r2SCAN run on Pb8Cd2TeS3Se6 (Pm) (remark: doubtful: it includes the strain energy of another functional's geometry) finished: formation energy from the elements = -0.63 eV atom⁻¹
WC run on S1 Se3 Si1 Sn2 (Cm, No. 8) (remark: doubtful: it includes the strain energy of another functional's geometry) finished: formation energy from the elements = -0.38 eV atom⁻¹
PBEsol run on IrCu3Al6 (P3m1) finished: formation energy from the elements = -0.40 eV atom⁻¹
r2SCAN run on cesium rubidium gold chloride CsRbAuCl (R3m, No. 160) finished: formation energy from the elements = -1.25 eV atom⁻¹
PBEsol run on Zr-Pt-Pd-Zn compound Zr3PtPd2Zn3 (P-62m, No. 189) finished: formation energy from the elements = -0.64 eV atom⁻¹
optB88-vdW run on Cd2GeAs4 (Pnma) (remark: doubtful: it includes the strain energy of another functional's geometry) finished: formation energy from the elements = -0.05 eV atom⁻¹
HSE06 run on RhPt4Cu7 (P-3m1) finished: formation energy from the elements = -0.16 eV atom⁻¹
HSE06 run on Cu-In compound Cu3In (I4/mmm, No. 139) (remark: doubtful: it includes the strain energy of another functional's geometry) finished: formation energy from the elements = -0.03 eV atom⁻¹
PBEsol run on Mn-Ni-Ga compound MnNi6Ga (P-6m2, No. 187) finished: formation energy from the elements = -0.17 eV atom⁻¹
MACE-MPA-0 (machine-learned potential) run on Sc-Ru-Pt compound Sc3Ru2Pt (P4/mmm, No. 123) finished: formation energy from the elements = -0.84 eV atom⁻¹
LDA run on Ta-Nb-Ru compound Ta2Nb2Ru (I4/mmm, No. 139) (remark: doubtful: it includes the strain energy of another functional's geometry) finished: formation energy from the elements = -0.20 eV atom⁻¹
MS0 run on Ba1 Ge1 Si1 (P213, No. 198) (remark: doubtful: it includes the strain energy of another functional's geometry) finished: formation energy from the elements = -0.38 eV atom⁻¹
PET-OMat-S (machine-learned potential) run on niobium nickel platinum silicide Nb4Ni3PtSi8 (I-42m, No. 121) finished: formation energy from the elements = -0.55 eV atom⁻¹
LAK run on strontium tin antimonide Sr2SnSb2 (Cmc21, No. 36) (remark: doubtful: it includes the strain energy of another functional's geometry) finished: formation energy from the elements = -0.75 eV atom⁻¹
PBEsol run on silver nickel gallium fluoride Ag2NiGaF8 (Cmmm, No. 65) finished: formation energy from the elements = -1.70 eV atom⁻¹
PET-MAD-S 1.6 (machine-learned potential) run on Cd1 Mg3 Se3 Te3 Zn2 (Cm, No. 8) finished: formation energy from the elements = -1.00 eV atom⁻¹
PBEsol run on Mn-Fe-Ni compound MnFe3Ni6 (P21/m, No. 11) finished: formation energy from the elements = -0.04 eV atom⁻¹
PBEsol run on copper molybdate (CuMoO4) (C2/c, No. 15) finished: formation energy from the elements = -1.53 eV atom⁻¹; vs lab value: CuMoO4 (P-1): formation enthalpy -225 kcal/mol, or -1.63 eV/atom (298 K)
r2SCAN run on Pt-Ag compound PtAg3 (I4/mmm, No. 139) finished: formation energy from the elements = -0.01 eV atom⁻¹
PBEsol run on Mg-Pd-Al-Sn compound Mg3PdAl3Sn2 (P-62m, No. 189) finished: formation energy from the elements = -0.31 eV atom⁻¹
r²SCAN+D3(BJ) run on palladium zirconium molybdenum selenide PdZrMoSe6 (Cm, No. 8) finished: formation energy from the elements = -0.76 eV atom⁻¹
PET-MAD-S 1.6 (machine-learned potential) run on Ta-Nb-Pd-Zn compound TaNbPd12Zn2 (I4/mmm, No. 139) finished: formation energy from the elements = -0.50 eV atom⁻¹
PET-MAD-S 1.6 (machine-learned potential) run on Cd2 S2 Se3 Te1 Zn4 (Cm, No. 8) finished: formation energy from the elements = -0.81 eV atom⁻¹
r²SCAN+D3(BJ) run on O1 S1 Sb2 Se1 (C2/m, No. 12) finished: formation energy from the elements = -0.70 eV atom⁻¹
LDA run on molybdenum vanadium telluride MoVTe4 (Cm, No. 8) (remark: doubtful: it includes the strain energy of another functional's geometry) finished: formation energy from the elements = -0.30 eV atom⁻¹
optB88-vdW run on lanthanum iron aluminum oxide LaFeAl2O6 (R3, No. 146) (remark: not the ground state; doubtful: it includes the strain energy of another functional's geometry) finished: formation energy from the elements = -2.96 eV atom⁻¹
r2SCAN run on Fe2Pt5Ni3 (C2/m) (remark: doubtful: it includes the strain energy of another functional's geometry) finished: formation energy from the elements = -0.26 eV atom⁻¹
MACE-MPA-0 (machine-learned potential) run on Rh-Al compound Rh3Al4 (R-3m, No. 166) finished: formation energy from the elements = -0.93 eV atom⁻¹
r2SCAN run on Ta-W-Mo compound TaWMo4 (Cmmm, No. 65) finished: formation energy from the elements = -0.10 eV atom⁻¹
r2SCAN run on Hf2 La1 O14 Y3 Zr2 (C2/m, No. 12) finished: formation energy from the elements = -3.89 eV atom⁻¹
MS-B86bl run on titanium indium carbide Ti4In2C (I41/amd, No. 141) (remark: doubtful: it includes the strain energy of another functional's geometry) finished: formation energy from the elements = -0.48 eV atom⁻¹
PET-OMat-S (machine-learned potential) run on ytterbium nickel arsenide YbNi4As2 (P42/mnm, No. 136) finished: formation energy from the elements = -0.62 eV atom⁻¹